First-principles data

At the MACE-MPA-0 (machine-learned potential) level, a neutral barium self-interstitial in hexagonal BaPd2Cu3 (space group P6/mmm, hexagonal) (36-atom supercell, referenced to the pure elements) shows a formation energy E_f of 2.61 eV.
At the rVV10 level, a bismuth-on-arsenic substitution in triclinic As2Te3 (space group P-1, triclinic) (1 in every 18 substituted) shows a substitution energy E_sub of -0.38 eV.
According to DFT-LDA, monoclinic HgZnSSe(010) surface (space group Pm, monoclinic) (film thickness 14.1 Å) has an EA of 4.95 eV.
According to r2SCAN+SOC, a boron-on-carbon substitution (next to 3 Ta and 3 V) in rhombohedral HfTaVC2 (space group R3m, rhombohedral) (1 in every 14 substituted) has a DOS within ~0.4 eV of EF of 0.462 states/eV per atom.
At the r2SCAN meta-GGA level, triclinic La5Lu3Si8O28 (space group P1, triclinic) shows an average electronic part of the relative permittivity of 3.353 and an orientationally averaged refractive index in the long-wavelength limit of 1.831.
At the SevenNet-l3i5 (machine-learned potential) level, a neutral aluminum-on-gallium antisite (site 1 of 5) in monoclinic Ga5AlAsSb5 (space group Pm, monoclinic) (24-atom supercell, referenced to the pure elements) shows a formation energy E_f of -0.14 eV.
At the DFT (PBEsol) level, Se substituting for Br in Cs2SCl4Br2 (space group I4/mmm) (1 in 8) shows a total spin moment per cell of 1 μB and a largest single-site spin moment (m_max) of 0.435 μB.
At the LDA (VWN) level, 1T-HfTe2 (space group P-3m1) shows a DOS within ~0.4 eV of EF of 0.297 states/eV per atom.